DFT results

According to r2SCAN, FeCo<sub>3</sub>B<sub>4</sub> (space group No. 6) has a width of the hyperbolic range of photon energy of 0.00 eV, a chroma C* of 7, a lightness L* of 79, a redness a* of 1, a yellowness b* of 7 and a least plasma energy over polarisations of 1.64 eV.

According to r2SCAN, Ti3P (space group P42/n) has a width of the hyperbolic range of photon energy of 0.00 eV, a chroma C* of 4, a lightness L* of 78, a redness a* of -1, a yellowness b* of 3.7 and a least plasma energy over polarisations of 1.35 eV.